Calculated properties

norbergite-type Fe₃BO₆ / r²SCAN+U / bulk elastic modulus: 197 GPa